NiRuZnSn (F-43m) by DFT-r2SCAN => shortest Ni–Sn bond length 2.65 Å, shortest Ru–Zn bond length 2.65 Å
Li3AsO4·8H2O (No. 1) by r2SCAN+rVV10 => energy spacing of the two uppermost valence bands 0.01 eV
ordered LaIn0.8Al0.2 (No. 123) by DFT-r2SCAN => rigidity modulus 22.8 GPa, Young modulus 59.5 GPa, ν 0.31, mass density 6.47 g cm⁻³, inverse volume compressibility 51.5 GPa, universal anisotropy index (5G_V/GR + KV/KR − 6) 3.6
KLi2CeBr6 (No. 146) by r2SCAN+U => magnetization M 0.10 μ_B/atom
SrSiH6 (R-3m) by DFT-r2SCAN => ΔE_hull 6 meV atom⁻¹, cohesion energy 2.83 eV per atom, mass density 2.59 g cm⁻³
Tl5NpSe4 (No. 12) by r2SCAN+rVV10 => shortest Np–Se bond length 2.93 Å, shortest Tl–Se bond length 2.93 Å
PbPuF6 (No. 166) by r2SCAN+U => magnetization M 0.50 μ_B/atom
C10H8O5 (P-1) by r2SCAN+rVV10 shifted to the HSE06 gap => index of refraction at 589 nm along a principal axis tilted 26° from a 1.49, principal refractive index at 589 nm approximately along b* 1.89, refractive index (589 nm, 21° from c) 2.10
Mg2Pd2Bi (No. 127) by DFT-r2SCAN => Pd NQCC (absolute value) 28.9 MHz, position of the highest-frequency peak in the palladium NQR spectrum 8.53 MHz, electric field gradient Vzz at Bi 22.3 ×10²¹ V/m², EFG asymmetry parameter η at the Bi site 0.00, Bi NQCC (absolute value) 228 MHz, position of the highest-frequency peak in the bismuth NQR spectrum 38.0 MHz
ordered ZnSe0.875S0.125 (No. 216) by DFT-r2SCAN => band-gap shift per unit pressure 62.4 meV/GPa, calculated hydrostatic deformation potential of the gap (dE_g/dlnV) -4.16 eV, inverse volume compressibility 66.6 GPa
TaNb3In2C2 (No. 156) by DFT-r2SCAN => Fermi-level density of states g(EF) in the presence of SOC 0.42 per eV per atom
Li3Ni(PO4)2 (No. 12) by r2SCAN+U => magnetization M 0.07 μ_B/atom
Sc3IrGe2 (No. 62) by DFT-r2SCAN => shortest Ir–Ge bond length 2.53 Å, shortest Sc–Ir bond length 2.65 Å
AgCuI2 (No. 31) by r2SCAN+rVV10 => energy spacing of the two uppermost valence bands 0.00 eV
MnOF (Pm) by r2SCAN+U => plasma energy 1.07 eV, vF,rms 2.89 ×10⁵ m/s, ρ0 × λ 127 ×10⁻¹⁶ Ω m², smallest intraband plasma frequency 0.05 eV, ħω_p (max) 1.82 eV, product of resistivity and electron mean free path along the most favourable axis 43.6 ×10⁻¹⁶ Ω m²
Na3Y2PuS6 (C2/m) by DFT-r2SCAN => E(VB) − E(VB−1) in the spin channel of the valence-band maximum 0.09 eV, energy separation between the spin-up and spin-down valence-band maxima 1.49 eV
Nb2Ru5Ge (Pbam) by DFT-r2SCAN => volume 14.5 Å3/atom
KFeBP2O8(OH) (No. 14) by r2SCAN+U => elastic constant C44 23.2 GPa, elastic constant C55 31.0 GPa, elastic constant C66 45.6 GPa, elastic constant C15 28.8 GPa, elastic constant C25 14.1 GPa, elastic constant C35 25.6 GPa
CsBaVO4 (No. 62) by DFT-r2SCAN => electron DOS mass mde 11 mₑ, electron effective density of states (Nc) at 300 K 9.7e+20 per cm³, CB1–CB2 separation 0.00 eV, mh 5.8 mₑ, hole DOS effective mass 8.6 mₑ, effective DOS Nv (T = 300 K) 6.3e+20 per cm³
Mg4PdSb (No. 15) by DFT-r2SCAN => ε2^inter(3 eV) 13, ε2^inter(5 eV) 4.1
Sc2CBi (No. 166) by DFT-r2SCAN => N(EF) 0.28 per eV per atom
PbCrO(BO3) (No. 62) by DFT-HSE06 => calculated energy gap 3.40 eV
Ca3LaZn4 (No. 123) by DFT-r2SCAN => La 5d orbital occupancy per atom 3.4, occupied La 5d band centre relative to EF -1.51 eV, La 4f orbital occupancy per atom 0.2, occupied La 4f band centre relative to EF -0.80 eV, Zn 3d orbital occupancy per atom 10, occupied Zn 3d band centre relative to EF -7.18 eV
PdSc2NpO8 (Cmmm) by DFT-HSE06 => calculated energy gap 2.19 eV
Ce2BeS4 (No. 11) by DFT-HSE06 => calculated energy gap 1.51 eV
VCrPt2 (Cmmm) by DFT-r2SCAN => V 3d orbital occupancy per atom 3.8, occupied V 3d band centre relative to EF -1.70 eV, Cr 3d orbital occupancy per atom 5.0, occupied Cr 3d band centre relative to EF -2.06 eV, Pt 5d orbital occupancy per atom 8.9, occupied Pt 5d band centre relative to EF -4.09 eV
Zr2Mn2In (No. 65) by DFT-r2SCAN => ε2^inter(0.5 eV) 50, ε2^inter(0.75 eV) 35, ε2^inter(1 eV) 29, ε2^inter(1.25 eV) 27, ε2^inter(1.5 eV) 28, ε2^inter(2 eV) 22
C15H17N5O (P-1) by r2SCAN+rVV10 => calculated energy gap 2.36 eV
V4O3F9 (No. 1) by r2SCAN+U => effective DOS Nv (T = 300 K) 1.1e+21 per cm³, E(VB) − E(VB−1) in the spin channel of the valence-band maximum 0.02 eV, energy separation between the spin-up and spin-down valence-band maxima 0.31 eV
Pd3AuP8 (No. 148) by DFT-r2SCAN => ε2^inter(0.5 eV) 5.9, ε2^inter(0.75 eV) 6.8, ε2^inter(1 eV) 11, ε2^inter(1.25 eV) 24, ε2^inter(1.5 eV) 27, ε2^inter(2 eV) 23
Ba2DyCu4O8 (No. 65) by DFT-r2SCAN => non-4f contribution to the total magnetic moment 0.00 μB per formula unit
AgZnIrF6 (No. 163) by DFT-r2SCAN => Pugh's ductility index (B/G) 3.73, longitudinal sound velocity 3.46 km/s, transverse speed of sound 1.54 km/s, vm 1.73 km/s, Debye temperature θD 213 K, minimum lattice contribution to the thermal conductivity 0.62 W/m-K